DFT results

LiZrNSe (Pmmn); r2SCAN+rVV10 (remark: without LO-TO splitting); top zone-centre optical mode 646 1/cm